Simulation summary

MoTiSSe$_3$ (#187), Sb substitutional on Ti ($\mathrm{Sb_{Ti}}$), site fraction 1/6 by r2SCAN+D3(BJ) => lattice constant a 3.376 Å, lattice constant c 25.38 Å, mean distance from the doped site to its 6 nearest neighbours 2.683 Å, change in volume per atom 1.694 %
A7 antimony, substitutional Zr dopant ($\mathrm{Zr_{Sb}}$), site fraction 1/54 by DFT (r2SCAN) => lattice constant a 4.346 Å, lattice constant c 11.45 Å, mean distance from the doped site to its 6 nearest neighbours 2.994 Å, change in volume per atom -0.959 %
AlIn$_5$Sb$_6$ (#115), As substitutional on Sb ($\mathrm{As_{Sb}}$) (site 2 of 3), site fraction 1/24 by hybrid DFT (HSE06) => lattice constant a 4.595 Å, lattice constant c 19.18 Å, mean distance from the doped site to its 4 nearest neighbours 2.630 Å, change in volume per atom -0.914 %
TaScS$_4$ (#10), As substitutional on S ($\mathrm{As_{S}}$) (next to 2 Sc and 1 Ta), site fraction 1/16 by r2SCAN+D3(BJ) => lattice constant a 5.698 Å, lattice constant b 3.535 Å, lattice constant c 6.229 Å, mean distance from the doped site to its 3 nearest neighbours 2.643 Å, change in volume per atom -0.735 %